First-principles data

EuGeN2 (P3m1)
functional: PET-OMat-S (machine-learned potential)
remark: without LO-TO splitting
highest optical phonon frequency at Γ: 694 1/cm

PdNi3 (P21/m)
functional: MEAM (force field)
remark: without LO-TO splitting
highest optical phonon frequency at Γ: 282 1/cm